Formula; Symmetry; Case; Theory; Total spin moment ms of the cell [μ_B]; Maximum local spin moment [μ_B]
Rb2Mg3GeP4; C222; Si substituting for P, 1 in 16; GGA-PBEsol; 1; 0.253